Computed values

HfZr3CN3 in Pmmm, Mo substitutional on Hf, site fraction 1/4
functional: vdW-DF-cx
density of states within about 0.4 eV of the Fermi energy: 0.276 states/eV per atom

HfTa2Nb3N6 in Pm, neutral Nb vacancy (site 1 of 3), 24-atom cell
functional: PBEsol
density of states within about 0.4 eV of the Fermi energy: 0.273 states/eV per atom

W2AlN in P6_3/mmc, O substitutional on N, site fraction 1/8
functional: r2SCAN
density of states within about 0.4 eV of the Fermi energy: 0.508 states/eV per atom

Au5Sb in R32
functional: rev-vdW-DF2
density of states within about 0.4 eV of the Fermi energy: 0.288 states/eV per atom

Ti8N5 in P-4m2, neutral vacant N site (site 3 of 4), simulation box of 26 atoms
functional: PBEsol
density of states within about 0.4 eV of the Fermi energy: 0.619 states/eV per atom

cubic Ti3Sb
functional: r2SCAN
remark: doubtful: the average over energy may be far from the value at the Fermi level itself, and can even change the other way
density of states within about 0.4 eV of the Fermi energy: 1.379 states/eV per atom

ordered Ga0.5Al0.5P0.5Sb0.5 in R3m, Mg substitutional on Al, site fraction 1/7
functional: PBEsol
density of states within about 0.4 eV of the Fermi energy: 0.131 states/eV per atom

TiTa4VC4 in C2/m
functional: LAK
density of states within about 0.4 eV of the Fermi energy: 0.267 states/eV per atom

TiSi in Cmmm
functional: RPBE
density of states within about 0.4 eV of the Fermi energy: 0.603 states/eV per atom

ordered TaW0.5Mo0.5N2 in P-6m2, Pb substitutional on W, site fraction 1/4
functional: PBE
density of states within about 0.4 eV of the Fermi energy: 0.396 states/eV per atom

A15 Cr3Si, As substitutional on Si, doped with 25% arsenic
functional: PBEsol
density of states within about 0.4 eV of the Fermi energy: 0.713 states/eV per atom

NbWS2Te2 in P3m1, I substitutional on Te (next to 3 W), site fraction 1/8
functional: LDA
remark: doubtful: the average over energy may be far from the value at the Fermi level itself, and can even change the other way
density of states within about 0.4 eV of the Fermi energy: 0.453 states/eV per atom

Sr3CdFe2O6 in C2/m
functional: vdW-DF-cx
density of states within about 0.4 eV of the Fermi energy: 0.370 states/eV per atom
spin polarisation of the electronic states near the Fermi level: -58.25 %
largest on-site spin moment: 2.719 Bohr magnetons

Ge6SiC in P3m1
functional: PBE
density of states within about 0.4 eV of the Fermi energy: 0.106 states/eV per atom

hcp Pt
functional: PBEsol
remark: doubtful
density of states within about 0.4 eV of the Fermi energy: 1.565 states/eV per atom

Si4Ge3C in R3m, under +3% of biaxial strain in the (111) plane
functional: PBEsol
density of states within about 0.4 eV of the Fermi energy: 0.126 states/eV per atom